Simulation summary

PBEsol+D3(BJ) gives a neutral Sb vacancy defect (next to 1 Al and 3 Ga) in trigonal GaAl$_2$Sb$_3$ (space group P3m1) (simulation box of 24 atoms) (remark: doubtful) a total spin magnetic moment of the cell of 0.328 μB and a maximum site-projected spin moment of 0.070 μB. PET-OMat-S (machine-learned potential) gives a neutral Co-on-Al antisite (10-fold site) in EuCoPdAl9 (space group P-6m2) (24-atom cell, from the pure elements) a formation enthalpy of 0.3 eV. r2SCAN+D3(BJ) predicts that monoclinic BiSbSeTe$_2$ (space group P2/m) has an average volume per atom of 32 Å³/atom. PBEsol predicts that the (101) surface of PtAu (space group P4/mmm) (3.7 Å film) has an average nearest-neighbour interatomic distance of 2.695 Å, a film thickness (nucleus to nucleus) of 2.737 Å and a smallest interatomic separation of 2.678 Å. PBEsol gives the trigonal Ga$_3$PAsSb (11$\bar{2}$0) surface (space group P3m1) (d$_{slab}$ = 8.1 Å) a surface energy σ of 0.6 J m-2. PBEsol gives the orthorhombic NbTiO$_4$ (100) surface (space group Cmmm) (d$_{slab}$ = 13.2 Å) a work function of 4.8 eV. PBEsol gives a neutral In vacancy defect (site 4 of 4) in rhombohedral ordered InAs$_{0.25}$Sb$_{0.75}$ (space group R3m) (simulation box of 32 atoms) an average outward breathing displacement of the defect's nearest neighbours of -0.435 Å and a largest displacement magnitude among host-lattice atoms of 0.445 Å. PBEsol predicts that tetragonal Fe$_2$PtNi$_3$ (space group P4/mmm) (remark: without LO-TO splitting) has a maximum zone-center phonon frequency (no LO-TO splitting) of 287 1/cm.